First-principles data

According to r2SCAN on r2SCAN+rVV10 geometries, a surface Hf atom (bonded to 6 O, and to Cl of the adsorbate; 1.3 Å below the adsorbate-free surface's top heavy atom; one of 2 alike) beside intact adsorbed MoOCl4 on clean m-HfO2(-111) (adsorbate coverage of 0.76 per nm²) has a ground-state partial charge on Hf from Bader analysis of 2.63 e, a Hf Bader charge (core-hole state, incl. hole charge) of 2.75 e and a range of initial-state Hf 4f7/2 core-level shifts among like atoms (max − min) of 0.06 eV.